Within r²SCAN+rVV10, Pt3CoO8 [R-3m, #166] is found to have a mean atomic spin moment of cobalt including its induced spin density of 1 μ_B.
AgNaK2F6 [Fm-3m, #225] was studied in r²SCAN, where its mean atomic spin moment of silver including its induced spin density equals 2 μ_B.